Formula  Space group  System  Functional  Remark  Result
W6AlSiC4  P-6m2  -  DFT-LDA  doubtful: it includes the strain energy of another functional's geometry  formation energy 0.07 eV atom⁻¹
MnSb2F12  -  sheet, -0.75% uniaxial strain in its plane, at right angles to a shortest lattice vector  r²SCAN  -  conduction band minimum below the vacuum level 5.63 eV